DFT results

KMn4F12 (space group R-3), start: r²SCAN | spin-polarised G0W0 from r2SCAN (with PBEsol+U's spin-orbit coupling added) | G0W0 quasiparticle band gap including spin-orbit coupling (r2SCAN starting point): 1.48 eV | CBM spin splitting (G0W0+SOC, r²SCAN starting point): 2.20 eV | E(lowest empty d) − E_CBM (G₀W₀/r²SCAN + SOC): 0.00 eV
CuSiO3 (space group Pnma), start: r²SCAN | spin-polarised G0W0 from r2SCAN (with r2SCAN+U's spin-orbit coupling added) | G0W0 quasiparticle band gap including spin-orbit coupling (r2SCAN starting point): 3.30 eV | CBM spin splitting (G0W0+SOC, r²SCAN starting point): 0.00 eV | E(lowest empty d) − E_CBM (G₀W₀/r²SCAN + SOC): 0.00 eV
Cu2In2O5 (space group P2_12_12, no. 18), start: r²SCAN | spin-polarised G0W0 from r2SCAN (with r2SCAN+U's spin-orbit coupling added) | G0W0 quasiparticle band gap including spin-orbit coupling (r2SCAN starting point): 1.97 eV | CBM spin splitting (G0W0+SOC, r²SCAN starting point): 0.00 eV | E(lowest empty d) − E_CBM (G₀W₀/r²SCAN + SOC): 0.69 eV